formula, system, method, remark, thermochemical threshold energy at 0 K [eV]
the gas-phase ion-pair formation e⁻ + Hmmp → (CH3)2COH⁺ + CH2OMe⁻ (rearranged) + e⁻, parent molecule: 1-methoxy-2-methyl-2-propanol, CCSD(T)//ωB97X-D3(BJ), not checked against measurements, 7.97